Computed values

Li4Cu3Ge2C6 (#164) was studied in DFT-r2SCAN, where its theoretical density equals 3.69 g/cm^3, its ΔE vs. competing phases equals 64 meV/atom, its crystal binding energy relative to isolated atoms equals 4.87 eV/atom and its DOS(EF) equals 0.12 per eV per atom.
TaV2Se6 (#162) was studied in r2SCAN+rVV10, where its theoretical density equals 6.48 g/cm^3, its ΔE vs. competing phases equals 6 meV/atom, its crystal binding energy relative to isolated atoms equals 4.70 eV/atom and its DOS(EF) equals 0.37 per eV per atom.
Within DFT-r2SCAN, CuSiP2 (#122) is found to have a theoretical density of 3.60 g/cm^3, a ΔE vs. competing phases of 68 meV/atom, a crystal binding energy relative to isolated atoms of 4.01 eV/atom and a DOS(EF) of 0.59 per eV per atom.
ScSiS3 (R-3) was studied in r2SCAN+rVV10, where its theoretical density equals 2.66 g/cm^3, its ΔE vs. competing phases equals 41 meV/atom and its crystal binding energy relative to isolated atoms equals 5.05 eV/atom.
Within DFT-r2SCAN, Sc6OsCu5 (#71) is found to have a theoretical density of 6.37 g/cm^3, a ΔE vs. competing phases of 2 meV/atom, a crystal binding energy relative to isolated atoms of 4.63 eV/atom and a DOS(EF) of 0.67 per eV per atom.
Within DFT-r2SCAN, Ba2YAlO5 (#11) is found to have a theoretical density of 5.40 g/cm^3, a ΔE vs. competing phases of -6 meV/atom and a crystal binding energy relative to isolated atoms of 6.23 eV/atom.
Within r2SCAN+U, Mg2Zn3Ti5O15 (Cc) is found to have a theoretical density of 4.69 g/cm^3 and a ΔE vs. competing phases of 31 meV/atom.
Within DFT-r2SCAN, CaBeBCN (#127) is found to have a theoretical density of 2.71 g/cm^3 and a crystal binding energy relative to isolated atoms of 5.73 eV/atom.